DFT results

r²SCAN+rVV10 gives one H2 molecule on free-standing monolayer 1H-WS2 with one S vacancy in the upper face (in its physisorption well on the upper side) (remark: the molecule can also react with the sheet) a height of its centre of mass above the sheet's mid-plane of 3.80 Å, a COM-to-defect-center distance projected onto the sheet plane of 0.03 Å, an acute angle between the molecule's axis and the sheet's normal of 22 degrees, a QTAIM charge of the molecule of -0.01 e, a distance between the closest pair of molecule H and sheet W atoms of 3.83 Å and a distance between the closest pair of molecule H and sheet S atoms of 3.49 Å.

transition-state theory on rev-vdW-DF2//r²SCAN+rVV10 gives HfCl4 adsorbed on a full inhibitor layer of bis(dimethylamino)dimethylsilane (bound by SiMe2(NMe2)2 + H* → SiC4H12N* + C2H7N; 1.7 per nm²) on a-HfO2 with an OH site density of 6.7 sites/nm² (at a gas pressure of 10 Pa, in a 1.19 nm² simulation cell) (remark: not checked against measurements; one patch of a glass that a learned potential made; with estimated vibrations) a log10 of the equilibrium fractional coverage by the intact molecule at 250 °C, ignoring reactions of 0.0.

RPBE predicts that a C_3≡Si• defect near the interface of SiO2 on the polar faces of 4H-SiC (0.8 Å into the 4H-SiC from interface 1, the Si face, (0001), of 4H-SiC against SiO2, total charge 0, reaction: Si-Cl + H2O → Si-OH + HCl) (remark: one path at one site in one model; an end point may not be fully relaxed; not checked against measurements) has an energy of the reaction's starting structure, taking the isolated uncharged passivated site plus H2O in vacuum as zero of 0.61 eV and an energy of the transition state with respect to a lone neutral passivated site and a free H2O molecule of 2.18 eV.

RPBE//r²SCAN+rVV10 predicts that the reaction Al* + 3 HCl(g) + TMEDA(g) → Al vacancy holding 3 H + AlCl3(TMEDA)(g) (TMEDA = tetramethylethylenediamine) at a top Al atom (originally bonded to 3 O) on clean α-Al2O3(0001) surface (in-plane supercell area: 1.37 nm2) (remark: not checked against measurements) has an overall reaction energy, normalised to the number of atoms removed of -2.12 eV.

r2SCAN meta-GGA gives the Σ5 (310)[001] symmetric tilt GB in CsCl-type NiAl with Ni on Al sites (1.29 solutes per nm² of boundary) (remark: not checked against measurements) a segregation energy relative to the equivalent site in bulk NiAl (negative if bound), most stable site of -0.61 eV.

r²SCAN with HSE06 band edges predicts that the F interstitial in corundum-type Ga2O3 (at the chemical-potential limit giving the lowest formation energy, Δμ(F) = -2.7 eV (elemental reference)) (remark: a lower state may be missing; the guest may have taken a host atom's site; not checked against measurements) has a formation energy at the VBM for charge state +2 of 0.84 eV.

a collision-limit estimate on r²SCAN-D4//PBE0-D3(BJ) with Lindemann falloff gives the gas-phase reaction OCHNCO → NCHO + CO (remark: not checked against measurements; the products need a change of spin) a log k upper limit (base 10, k in s⁻¹) at 300 °C and 100 Pa N2 of -18.4.

Measurements on ScBi (Fm-3m) find a = 5.954 Å (NaCl type, X-ray diffraction). DFT (PBEsol) predicts that rock-salt ScBi (space group Fm-3m) (remark: without dispersion, so weakly bound layers or chains may lie too far apart) has a unit cell dimension a of 5.940 Å.

PBE0-D3(BJ) gives gaseous TaCl(NH2)4 a d_Ta-Cl (central atom-ligand bond) of 2.413 Å, a smallest Ta-N interatomic distance, central atom to ligand of 1.956 Å, a maximum Ta-N distance between the central atom and its ligands of 1.984 Å, an intrinsic atomic orbital charge on the central Ta of 1.61 e and a Q_Bader of the central Ta of 2.77 e.

ωB97M-V//ωB97X-D3(BJ) predicts that gaseous Ir(acac)(chd) (name: (acetylacetonato)(1,3-cyclohexadiene)iridium) has a contribution of iridium 5d atomic orbitals to the molecular orbital that loses an electron on vertical ionization of 86 %, a contribution of iridium 6s atomic orbitals to the molecular orbital that loses an electron on vertical ionization of 9 % and an RMS radius of the vertically ionized orbital of 1.2 Å.

optB88-vdW//rev-vdW-DF2 predicts that the elementary step *SiBrCl → *SiBr + *Cl on the Si/Ti-terminated (131) facet of TiSi2 (C54 structure, a < b < c) (remark: not checked against measurements) has a reaction energy for separately adsorbed reactants and products of 0.11 eV.

ωB97X-D3(BJ) gives gaseous Sn(GeH3)Cl3⁺ (doublet, cation of: trichloro(germyl)tin) a Hirshfeld atomic charge of Sn of 0.59 e, a Hirshfeld charge on the germyl ligand of 0.51 e, a Hirshfeld atomic charge of each Cl of -0.03 e, a Hirshfeld spin population ρ_spin(Sn) of 0.24, a Hirshfeld spin population on the germyl ligand of 0.45 and a Hirshfeld atomic spin population of each Cl of 0.10.

PBEsol on rescaled r²SCAN geometries (VASP) gives interstitial Na at the coherent twin boundary on (111) in Ge (space group Fd-3m) (charge +1) (remark: not checked against measurements) a defect–fault interaction energy at the energetically preferred fault site, negative if attractive of -0.518 eV.

PBE0-D4//rev-vdW-DF2 gives solid-state Nb4F20 (crystalline molecular solid, C2/m symmetry, primitive-cell Z = 1) (remark: the same calculation in rev-vdW-DF2 missed its lab check on differences between like compounds; melting and decomposition are ignored) a log₁₀[p_vap(-25 °C)/Pa] of 0.5, a log₁₀[p_vap(25 °C)/Pa] of 3.8, a log₁₀[p_vap(75 °C)/Pa] of 6.2 and a temperature at which the vapour pressure of the solid reaches 1 Torr of 270 K.

r2SCAN meta-GGA predicts that cleavage along a (111) plane doped with In at Cu sites in Cu (space group Fm-3m) (1 In per 4 primitive in-plane unit cells (planar density 4.52 × 10¹⁴ cm⁻²), electrically neutral cell, fracture plane between layers initially 2.06 Å apart) (remark: not checked against measurements) has an energy per unit cross-sectional area to cleave into two relaxed surfaces of 2.17 J/m².

ωB97X-D3(BJ) gives gaseous SiHFBr2 (name: dibromofluorosilane) an internuclear separation R(Si–H) of 1.465 Å, an internuclear separation R(Si–F) of 1.587 Å, a centre-to-ligand Si–Br distance of 2.183 Å, a Br–Si–Br angle of 110 degrees, a Br–Si–F valence angle of 108 degrees and a Br–Si–H valence angle of 110 degrees.